Simulation summary

Compound & Space group & Method & Mean separation ⟨d⟩ between cesium and its 12 closest neighbors [Å] & Mean separation ⟨d⟩ between potassium and its 12 closest neighbors [Å] \\
\hline
KCsI$_2$O$_6$ & Pm & r2SCAN meta-GGA & 3.277 & 3.254 \\